Calculated properties

SrPdO3 (No. 63)
functional: r²SCAN+rVV10
shear modulus of elasticity: 79 GPa
Young's modulus E: 203 GPa

Ba2Ta2O7 (No. 63)
functional: HSE
computed minimum direct energy gap: 4.31 eV